DFT results

reaction MoO2(acac)2* + O* → MoO2(CH3C(O)CHC(CH2)O)(acac)* + OH* on Mo(321), acac: acetylacetonate
functional: RPBE//rev-vdW-DF2
remark: the barrier may be far too high, as the path may not begin at the reactant's lowest pose
activation barrier with respect to the separately adsorbed reactants: 1.92 eV

reaction Ni(acac)2* + H* → Ni(acac)* + Hacac* on Ni/Si-terminated NiSi(111), Hacac: acetylacetone (enol), acac: acetylacetonate
functional: r2SCAN+rVV10//rev-vdW-DF2
remark: the same calculation in rev-vdW-DF2 missed its lab check; an adsorbed state has a lower form, perhaps behind a barrier; only an estimate, as no saddle converged
activation barrier with respect to the separately adsorbed reactants: 1.01 eV

conversion of adsorbed IrCl(CO)3 and adsorbed aluminum into adsorbed Ir(CO)3 and adsorbed AlCl on Ir(111)
functional: r2SCAN+rVV10//rev-vdW-DF2
remark: the same calculation in rev-vdW-DF2 missed its lab check
activation barrier with respect to the separately adsorbed reactants: 0.22 eV

conversion of Al(N(CH3)2)3* and ScCl3* into Al(N(CH3)2)3Cl* and ScCl2* on aluminum/scandium-terminated Al3Sc(111)
functional: optB88-vdW//rev-vdW-DF2
remark: the same calculation in rev-vdW-DF2 missed its lab check
activation barrier with respect to the separately adsorbed reactants: 1.26 eV